Calculated properties

According to transition-state theory on optB88-vdW//r2SCAN+rVV10, the reaction O-H* + Mo(NMe2)4 → O-Mo(NMe2)3* + HNMe2 (Mo(NMe2)4 = tetrakis(dimethylamido)molybdenum) on hydroxylated m-ZrO<sub>2</sub>(-111), bridging OH coverage 4.5 nm⁻² (1.33 nm² cell, gas at 10 Pa) (remark: r2SCAN+rVV10 missed its lab check on sticking probabilities; a lower path may exist; includes a rearrangement of the surface; its electronic state is in doubt) has a log10(r<sub>net</sub> / s⁻¹) per site at 150 °C, competing reactions neglected of 3.5, a log10(r<sub>net</sub> / s⁻¹) per site at 250 °C, competing reactions neglected of 1.8, a log10(r<sub>net</sub> / s⁻¹) per site at 350 °C, competing reactions neglected of 0.6 and a log10(r<sub>net</sub> / s⁻¹) per site at 450 °C, competing reactions neglected of -0.3.

At the transition-state theory on rev-vdW-DF2//r2SCAN+rVV10 level, the reaction SiH4 → SiH3* + H* on amorphous Al<sub>2</sub>O<sub>3</sub> with 7.2 OH/nm² (1.11 nm² cell, gas at 10 Pa) (remark: this method missed its lab check on sticking probabilities; includes a surface proton's move; one patch of a glass that a learned potential made; the product can fall back, so it assumes a further step that takes 1 s; the slab has a lower form; with estimated vibrations) shows a log10(r<sub>net</sub> / s⁻¹) per site at 150 °C, competing reactions neglected of -17.9, a log10(r<sub>net</sub> / s⁻¹) per site at 250 °C, competing reactions neglected of -17.2, a log10(r<sub>net</sub> / s⁻¹) per site at 350 °C, competing reactions neglected of -16.6 and a log10(r<sub>net</sub> / s⁻¹) per site at 450 °C, competing reactions neglected of -16.2.